{"formula": "reaction Rh(acac)(cod)* + O* → Rh(cod)* + CH3C(O)2CHC(CH3)O* on Rh(211)", "case": "acac: acetylacetonate, cod: 1,5-cyclooctadiene", "xc": "harmonic transition-state theory on optB88-vdW//rev-vdW-DF2", "remark": "the same calculation in rev-vdW-DF2 missed its lab check on barriers; a lower path, on which other bonds change too, may exist; only an estimate, as no saddle converged", "log10 of the forward rate constant in s⁻¹ at 200 °C, per site at unit coverages": -6.3, "log10 of the forward rate constant in s⁻¹ at 300 °C, per site at unit coverages": -3.0, "log10 of the forward rate constant in s⁻¹ at 400 °C, per site at unit coverages": -0.7, "300 °C reverse rate constant per site at unit coverages, log10(k/s⁻¹)": -5.8}